Simulation summary

HISS+SOC predicts that the SrLaAuGe (110) surface (F-43m) (thickness t = 5.3 Å) (remark: doubtful: it includes the strain energy of another functional's geometry) has a γ_surf of 0.6 J/m2.
r²SCAN gives the Ti4WGe3 (101) surface (I4/mcm) (thickness t = 9.0 Å) a γ_surf of 2.0 J/m2.
r²SCAN+SOC predicts that the (110) surface of Ba2ZnIn (Fm-3m) (14.5 Å film) has a γ_surf of 0.5 J/m2.
r²SCAN gives the MnP-type nickel germanide (110) surface (thickness t = 5.8 Å) (remark: doubtful: it includes the strain energy of another functional's geometry) a γ_surf of 1.6 J/m2.
HISS+SOC gives the (001) surface of ThCl4 (I41/a) (12.8 Å film) (remark: doubtful: it includes the strain energy of another functional's geometry) a γ_surf of 0.2 J/m2.
SevenNet-0 (machine-learned potential) predicts that the (100) surface of ZrPd6Au2 (C2/m) (8.4 Å film) has a γ_surf of 1.2 J/m2.
MACE-MPA-0 (machine-learned potential) gives the Mg3HfNi4 (110) surface (P4/mmm) (thickness t = 8.7 Å) a γ_surf of 1.3 J/m2.
r²SCAN+D3(BJ) predicts that the BaZnTiSe4 (100) surface (P4/nbm) (thickness t = 4.1 Å) has a γ_surf of 0.3 J/m2.
r²SCAN gives the YbNi2Si2 (100) surface (I4/mmm) (thickness t = 3.9 Å) (remark: doubtful) a γ_surf of 1.7 J/m2.
WC predicts that the (010) surface of Ga2Al2NP3 (Cm) (5.5 Å film) (remark: doubtful: it includes the strain energy of another functional's geometry) has a γ_surf of 0.9 J/m2.
GGA-PBEsol predicts that the beta-Na2ThF6 (10-10) surface (thickness t = 10.4 Å) has a γ_surf of 0.2 J/m2.
HSE06 predicts that the Mg2Zn2S3Te (010) surface (Cm) (thickness t = 8.0 Å) has a γ_surf of 0.4 J/m2.